{"compound": "RbSrSiO3(OH)", "space_group": "No. 4", "method": "r2SCAN meta-GGA", "oxygen 2p occupation number per atom": 5.2, "DOS-weighted average of E − E_VBM over occupied O 2p states [eV]": -2.02}
{"compound": "Y2Th", "space_group": "No. 166", "method": "r2SCAN meta-GGA", "yttrium 4d occupation number per atom": 2.0, "yttrium 4d band centre (filled states only, Fermi level at zero) [eV]": -0.99, "thorium 6d occupation number per atom": 3.1, "thorium 6d band centre (filled states only, Fermi level at zero) [eV]": -1.37, "thorium 5f occupation number per atom": 0.4, "thorium 5f band centre (filled states only, Fermi level at zero) [eV]": -0.64}
{"compound": "Sc8Cu2In", "space_group": "No. 12", "method": "r2SCAN meta-GGA", "scandium 3d occupation number per atom": 1.9, "scandium 3d band centre (filled states only, Fermi level at zero) [eV]": -1.14, "copper 3d occupation number per atom": 9.6, "copper 3d band centre (filled states only, Fermi level at zero) [eV]": -3.51, "indium 5s occupation number per atom": 1.3, "indium 5s band centre (filled states only, Fermi level at zero) [eV]": -5.79}
{"compound": "CaIr", "space_group": "No. 194", "method": "r2SCAN meta-GGA", "iridium 5d occupation number per atom": 8.3, "iridium 5d band centre (filled states only, Fermi level at zero) [eV]": -2.50}
{"compound": "Lu3Cu4Si4", "space_group": "Immm", "method": "r2SCAN meta-GGA", "lutetium 5d occupation number per atom": 2.5, "lutetium 5d band centre (filled states only, Fermi level at zero) [eV]": -3.11, "lutetium 4f occupation number per atom": 14, "lutetium 4f band centre (filled states only, Fermi level at zero) [eV]": -4.69, "copper 3d occupation number per atom": 9.7, "copper 3d band centre (filled states only, Fermi level at zero) [eV]": -3.67}
{"compound": "BiCr2SbO8", "space_group": "Cmmm", "method": "r²SCAN+U", "antimony 5s occupation number per atom": 0.7, "DOS-weighted average of E − E_VBM over occupied Sb 5s states [eV]": -8.98, "antimony 5p occupation number per atom": 1.0, "DOS-weighted average of E − E_VBM over occupied Sb 5p states [eV]": -5.70, "oxygen 2p occupation number per atom": 5.0, "DOS-weighted average of E − E_VBM over occupied O 2p states [eV]": -3.46}
{"compound": "Ca2Cu3ZnGa4", "space_group": "No. 115", "method": "r2SCAN meta-GGA", "copper 3d occupation number per atom": 9.7, "copper 3d band centre (filled states only, Fermi level at zero) [eV]": -3.32, "zinc 3d occupation number per atom": 9.9, "zinc 3d band centre (filled states only, Fermi level at zero) [eV]": -7.52, "gallium 4s occupation number per atom": 1.4, "gallium 4s band centre (filled states only, Fermi level at zero) [eV]": -6.34}
{"compound": "SrRuO3", "space_group": "No. 63", "method": "r2SCAN meta-GGA", "ruthenium 4d occupation number per atom": 5.9, "DOS-weighted average of E − E_VBM over occupied Ru 4d states [eV]": -3.41, "oxygen 2p occupation number per atom": 5.0, "DOS-weighted average of E − E_VBM over occupied O 2p states [eV]": -3.82}